Computed values

HSE06-D3(BJ) predicts that the band of the Si-O stretch of OH bonded to Si (mixed with the motion of the slab's own bonds; the higher in wavenumber of 2 such; one mode per cell) at the reacting site after the step O-HfCl3* + H2O2 → O-HfCl2(OOH)* + HCl (earlier: HfCl4 binds at O-H and loses Cl as HCl) on α-cristobalite SiO2(101) with 4.9 single silanols per nm² (1.6 nm² cell) (remark: such values missed their lab check in r2SCAN+rVV10; the product may have lower forms) has an ω_harm of 993 cm⁻¹.

rev-vdW-DF2 gives the band of the antisymmetric C-H stretch of CH3 bonded to C (4 modes per cell) at the reacting site before the step N-Hf(NH2)(NEtMe)2* + NH3 → N-Hf(NH2)2(NEtMe)* + HNEtMe (earlier: Hf(NEtMe)4 binds at N-H and loses NEtMe as HNEtMe, then NH3 replaces the grafted group's NEtMe with NH2, releasing HNEtMe) on β-Si3N4(0001) with 6.0 NH2 and 6.0 NH per nm² (1.5 nm² cell) (remark: such values missed their lab check in r2SCAN+rVV10) an intensity-weighted centroid of the harmonic frequencies of 2994 cm⁻¹.

DFT (PBEsol) predicts that the band of the symmetric C-H stretch of CH3 bonded to three Mo (one mode per cell) at the reacting site before the step Me* → CH2* + H* (earlier: Me is adsorbed alone) on bare Mo(110) (1.1 nm² cell) (remark: such values missed their lab check in r2SCAN+rVV10) has an ω_harm of 2616 cm⁻¹.

r2SCAN meta-GGA gives C substituting for O neighboring Mg substituting for Hf (CO–MgHf) in HfO2 in Pca21 (charge +1, at a 3-fold site of O, C1 symmetry, local vibrational mode: the highest of 2) (remark: its lab check passed, but had no case like this) a harmonic vibrational wavenumber of 1079 cm⁻¹, a harmonic wavenumber ν̃ with the defect's carbon-12 atom replaced by carbon-13 of 1050 cm⁻¹ and a harmonic wavenumber after ¹⁶O → ¹⁸O isotopic substitution of one oxygen atom 1.40 Å from the defect's carbon of 1066 cm⁻¹.

r²SCAN+rVV10 gives the band of the Si-H stretch of SiH bonded to three Si (one mode per cell) at the reacting site after the step O-H* + O-HfCl3* → (O)2HfCl2* + HCl (earlier: HfCl4 binds at O-H and loses Cl as HCl) on Si(100)-(2×1) surface made up of H–Si–Si–OH dimers with all OH groups on one side of the row (1.2 nm² supercell) (remark: the product may have lower forms) an ω_harm of 2154 cm⁻¹, an anharmonic vibrational frequency in the Morse approximation of 2075 cm⁻¹ and a harmonic vibrational frequency upon H-to-D isotopic substitution of 1549 cm⁻¹.

DFT (PBEsol) predicts that the band of the symmetric C-H stretch of CH3 bonded to N (one mode per cell) at the reacting site after the step SiMe3(NMe2) → SiMe3* + NMe2* on Ru(0001), with a quarter layer of O in hcp hollows (2×2) (1.0 nm² cell) (remark: such values missed their lab check in r2SCAN+rVV10; the product may have lower forms) has an ω_harm of 2890 cm⁻¹.